Computed values

At the LDA level, a neutral tellurium-on-titanium antisite defect (TeTi) in SnTi4Te8 in I-4m2 (supercell size: 26 atoms, reference: pure elements) (remark: doubtful: it includes the strain energy of another functional's geometry) shows a formation enthalpy of 2.30 eV.
At the MACE-MPA-0+D3(BJ) (machine-learned potential) level, a neutral oxygen interstitial defect (O_{i}) in AlLiRb2H6 in P-3m1 (supercell size: 60 atoms, reference: pure elements) shows a formation enthalpy of -3.96 eV.
According to revTPSS, a neutral fluorine interstitial defect (F_{i}) in WRuO5 in Pmma (supercell size: 28 atoms, reference: pure elements) (remark: doubtful: it includes the strain energy of another functional's geometry) has a formation enthalpy of -0.23 eV.
According to PET-OMat-S (machine-learned potential), a neutral vacant nickel site (VNi) (5-fold site) in Ni2SrSb2 in P4/nmm (supercell size: 30 atoms, reference: pure elements) has a formation enthalpy of 0.51 eV.
According to HSE06, a neutral vacant niobium site (VNb) in NbHfAlO6 in P42nm (supercell size: 36 atoms, reference: pure elements) has a formation enthalpy of 17.26 eV.
According to HSE06, a neutral Ir vacancy (next to 6 Fe and 6 Ir) in FeIr2 in P21/m (24-atom cell, Ir-rich) (remark: doubtful: it includes the strain energy of another functional's geometry) has a formation enthalpy of 1.85 eV.
At the PET-OMat-S+D3(BJ) (machine-learned potential) level, a neutral S vacancy (site 2 of 3) in Ga7AlSe5S3 in P3m1 (48-atom cell, from the pure elements) shows a formation enthalpy of 3.24 eV.
At the HSE06 level, a neutral vacant selenium site (VSe) (next to 2 Hf and 1 Sn) in a sheet of Sn2HfS2Se4 (supercell size: 27 atoms, reference: pure elements) shows a formation enthalpy of 1.92 eV.